When the reaction Ga-O + H2 → Ga-H + H-O of one molecule with one Ga-O bond in Ga₂O₃ in non-crystalline form (lowest of all such bonds tested) is calculated with PBE0-D3(BJ) on r2SCAN+rVV10 geometries (remark: barely checked against measurements; a learned potential made the glass; probably about 0.2 eV too low, to judge by coupled cluster on molecules; the search is unsure in glasses with a metal; reducing the cations instead may be far more favourable; includes a lasting rearrangement of the glass), the TS energy (relative to the isolated molecule and bare glass) is 0.40 eV.
We ran transition-state theory on rev-vdW-DF2//r2SCAN+rVV10 on the reaction ZnEt* → Zn* + Et* (further dissociation; following ZnEt2 → ZnEt* + Et*; the grafted Zn is bonded to one O of the surface) on uncovered (101̄0) face of ZnO in the wurtzite structure (lateral cell area of 1.34 nm²) (remark: not checked against measurements; a lower path may exist) and found that its lg(k/s⁻¹) at 100 °C is -15.5, its lg(k/s⁻¹) at 200 °C is -9.6, its lg(k/s⁻¹) at 300 °C is -5.7 and its lg(k/s⁻¹) at 400 °C is -2.9.
When a Ga atom (bonded to 4 O; 3.59 Å from the defect) at an O vacancy holding one H (charge -1; as H on metal; the missing O was bonded to 3 Ga; nearest metals Ga at 1.8 Å, Ga at 1.8 Å, Ga at 1.9 Å, Zn at 3.6 Å and Ga at 3.6 Å) in amorphous gallium-zinc oxide (5:1 Ga:Zn) is calculated with LAK on r2SCAN geometries (remark: such values missed their lab check; a learned potential made the glass; metals trap two of the electrons), the ⁷¹Ga quadrupolar coupling constant C_Q is 9.6 MHz.
When one H2O molecule in MgSiO₃ in non-crystalline form is calculated with transition-state theory on rev-vdW-DF2 on r2SCAN+rVV10 geometries (remark: not checked against measurements; a learned potential made the glass; may hold only below about 10^-10 Pa; for the intact gas, which may also react with the glass; uncertain by an order of magnitude or more; a real film may be far more permeable; in some cells a lower path may be missing, or one of the path's saddles is unconfirmed, so the barrier may be too low, or the gas reacts beyond the saddle, or the top is approximate, as no saddle converged), the log10 permeability in mol/(m s Pa) at 25 °C (dilute-gas limit, median of 5 cells) is -41.4.